{"formula": "CoFe", "sg": "R-3m", "xc": "PBE", "net magnetic moment [μB per atom]": 1.96, "experiment": "CoFe (ordered CsCl type, Pm-3m): saturation moment per atom 2.5 μB (298 K, atomically ordered, approximate value)"}
{"formula": "TiCrN2", "sg": "P4/mmm", "xc": "PBEsol", "net magnetic moment [μB per atom]": 0.60}